{"formula": "freestanding (101)-oriented Hf0.5Zr0.5O2 thin film 8 cation layers thick, cut from the ferroelectric orthorhombic Pca2_1 phase", "case": "spontaneous polarization along c, Hf and Zr on alternating atomic planes, 2:1 F-for-O exchange, 3 O replaced per 37 Å² of each surface", "xc": "r²SCAN+rVV10", "remark": "not checked against measurements; includes the effect of the field from its faces' net charge; the bare film is only metastable; it may have no barrier to the lower form; only metastable", "ΔE_rxn per O exchanged for 2 F (clean-slab reference, HF consumed, H2O formed, negative if favored) [eV]": -2.338}
{"formula": "freestanding (001)-oriented HfO2 thin film 2 cation layers thick, cut from the ferroelectric orthorhombic Pca2_1 phase", "case": "c as the polar axis, uptake of 2 H2O per surface in a 26 Å² cell", "xc": "r²SCAN on r²SCAN+rVV10 geometries", "remark": "the same calculation in r2SCAN+rVV10 missed its lab check; includes the effect of the field from its faces' net charge; it may have no barrier to the lower form; rough, as the bare film leaves this phase; only metastable", "ΔE_ads per H2O vs. the bare slab (exothermic if negative) [eV]": -1.248}
{"formula": "freestanding (001)-oriented ZrO2 thin film 6 cation layers thick, cut from the ferroelectric orthorhombic Pca2_1 phase", "case": "P along c, adsorption of 1 OH⁻ on the P+ surface and 1 H⁺ on the P− surface per 27 Å²", "xc": "one-shot HSE06 on r²SCAN+rVV10 orbitals and geometries", "remark": "not checked against measurements; rough, as the bare film leaves this phase", "H2O adsorption energy per pair of charges placed on the faces, relative to the clean slab (negative if exothermic) [eV]": -0.334}
{"formula": "freestanding Al2O3 thin film with (001) surfaces and 6 cation layers derived from the bulk θ structure (C2/m)", "case": "indexing cell 11.8 × 2.9 × 5.6 Å, surface cell 2×1, H2O coverage per face: 1 per 34 Å²", "xc": "r²SCAN+rVV10", "remark": "this method missed its lab check", "ΔE_ads per H2O vs. the bare slab (exothermic if negative) [eV]": -2.872}